Si(111):H with one H per top Si, etch step (*Si)GeH2(OH) + HF(g) → *SiH + GeH2F(OH)(g) (HF breaking the last Ge-Si back bond), 1.15 nm² surface cell by rev-vdW-DF2//r²SCAN+rVV10 (remark: not checked against measurements) -> adsorption energy of the unreacted molecule (negative = exothermic) -0.52 eV, net reaction energy including product desorption, relative to the separated reactants -0.21 eV, reaction energy to the adsorbed products, referenced to the separated reactants, excluding desorption -0.39 eV, energy of the desorbed gaseous product relative to its adsorbed state 0.17 eV
a-InGaZnO (In:Ga:Zn = 3:2:1), O atom (bonded to 3 In and 1 Ga; 3.96 Å from the defect) at interstitial H (charge +1; as a hydroxyl; nearest metals In at 2.6 Å, Ga at 2.6 Å, In at 2.8 Å, In at 3.1 Å and In at 3.1 Å) by LAK on r²SCAN geometries (remark: such values missed their lab check; a learned potential made the glass; includes a lasting rearrangement of the glass) -> ¹⁷O C_Q 1.57 MHz
a-Al2O3 (7.2 OH/nm²), C6H6 adsorbed, A = 1.11 nm², P = 10 Pa by transition-state theory on r²SCAN+rVV10 (remark: not checked against measurements; includes a surface proton's move; one patch of a glass that a learned potential made; the slab has a lower form) -> log10 θ_eq of the intact molecule at 250 °C, neglecting reactions -5.4
Ir (#225), C-H pair (interstitial C and interstitial H), 108-site cell, pair separation 4.70 Å, no common host neighbours, C with 6 and H with 6 Ir neighbours by r²SCAN (remark: not checked against measurements) -> E_bind (> 0 attractive, < 0 repulsive) -0.019 eV
the gas-phase reaction Al(N(CH3)2)2(EtCp) → Al(cyclo[C(CHCH3)CHCHCHCH])(N(CH3)2) + HN(CH3)2 by transition-state theory on r²SCAN-D4//PBE0-D3(BJ) with Lindemann falloff (remark: the same calculation in ωB97M-V missed its lab check on main-group rates; the saddle lies below the separated products) -> log10 of the upper limit to the rate constant in s⁻¹ at 300 °C in 100 Pa of N2 -1.4
the reaction CHC(C)CH* → CHCC* + CH* on Mo(111) by r²SCAN+rVV10//rev-vdW-DF2 (remark: the same calculation in rev-vdW-DF2 missed its lab check; the barrier may be too low, as DFT didn't follow the whole path) -> barrier height from the adsorbed reactant to the transition state 0.79 eV
4H-SiC(0001) with one OH bonded to every surface silicon atom, etch step (*C)3Si(OH) + HF(g) + HF(g) → (*C)2SiF(OH) + *CH + HF(g) (HF breaking the Si-C back bond, with a second HF as the proton's relay), 0.98 nm² surface cell by r²SCAN+rVV10 (remark: on the hexagonally stacked one of this polytype's two terraces) -> outward dipole difference per cell, μ_final − μ_initial, between the surfaces after and before the step, with any gaseous product desorbed -0.07 e Å
CH adlayer on Si-terminated CoSi2(111), surface cell area 1.12 nm² by RPBE//rev-vdW-DF2 (remark: not checked against measurements; the surface itself rearranges; lies above a mixture of thinner and denser layers in rev-vdW-DF2) -> E_f per adsorbate at 3.6 nm⁻² (average, referenced to CH4(g) and H2(g)) 2.05 eV, E_f per adsorbate at 5.4 nm⁻² (average, referenced to CH4(g) and H2(g)) 1.93 eV
diamond (C), N_i, charge 0, spin 1/2, about C2v symmetry, nucleus: C with 4 C at 1.42 to 1.58 Å, 1.42 Å from the atom with the most spin, mean of 2 alike by r²SCAN on HSE06 geometries (remark: in a test radical the isotropic part was over 25% off the all-electron value) -> A_iso(¹³C) -26.9 MHz, b(¹³C) (where A∥ = a + 2b) -1.34 MHz
W(001)/orthorhombic Hf0.5Zr0.5O2/W(001) stack with 6.0 extra O atoms per nm², mean line of the regular W atoms inside the electrode in a stack by PBEsol ΔSCF on r²SCAN geometries (remark: one small model of the interface; the stack has a lower, rebuilt form) -> BE(W 4f7/2) from the Fermi level after calibration against a single measured line 31.05 eV
gas-phase DEA reaction NbO(OH)2 + e⁻ → Nb(OH)2 + O⁻ by PBE0-D3(BJ)//ωB97X-D3(BJ) (remark: not checked against measurements) -> E_th (thermochemical, 0 K) 5.70 eV
anatase TiO2 with 1 Mg for Ti and 1 O vacancy in 16 formula units, lowest arrangement found, stress-free, space group Pm by HSE06 on r²SCAN+rVV10 geometries (remark: not checked against measurements) -> theoretical bandgap energy 3.8 eV
CdS (P63mc), I1 stacking fault on (0001), under 3% tensile strain along the plane's normal, counting the work against that constant stress by LDA on r²SCAN geometries -> −eΔφ across the fault, going toward the cation face (φ = electrostatic potential) -0.023 eV
amorphous InGaZnO4, In atom (bonded to 6 O; 2.80 Å from the defect) at interstitial H (charge +1; as a hydroxyl; nearest metals Zn at 2.3 Å, Zn at 2.3 Å, Zn at 2.6 Å, Zn at 2.6 Å and In at 2.8 Å) by r²SCAN (remark: not checked against measurements; a learned potential made the glass; without the cell's charged background, about 0.2 eV higher per unit of positive charge; with the core hole its sign may differ) -> In 1s XPS binding energy shift (initial-state approximation) referenced to the mean of all In sites in the defect-free film -0.11 eV, initial-state In 1s core-level binding energy shift relative to the same atom in the defect-free structure 0.11 eV
ε-ZrH2 (#139), r2SCAN-relaxed structure by HSE -> resistivity–mean free path product for transport along a, constant-λ approximation 20.0 ×10⁻¹⁶ Ω m², ρ₀λ product along c (constant mean free path approximation) 18.4 ×10⁻¹⁶ Ω m², resistivity scaling figure of merit ρλ (constant-λ approximation, from orientation-averaged σ) 19.4 ×10⁻¹⁶ Ω m²
180° domain boundary on (10-10) in wurtzite CuI, zigzag-oriented inversion boundary, IDB* structure by r²SCAN+rVV10 -> average bond length of Cu in the domain interior 2.589 angstrom, mean bond distance around Cu atoms at the domain wall 2.640 angstrom, mean bond length l_av of Cu at the top of the barrier to domain-wall motion 2.639 angstrom